At the GGA-PBEsol level, HfPdAl in F-43m shows a V/N of 19.3 Å^3/atom.

At the GGA-PBE level, a neutral Ni-site vacancy (site 2 of 2) in CoNi3Si8 in Pmmm, orthorhombic (24-atom supercell) shows an electronic density of states near the Fermi level (within about 0.4 eV) of 0.259 states/eV per atom.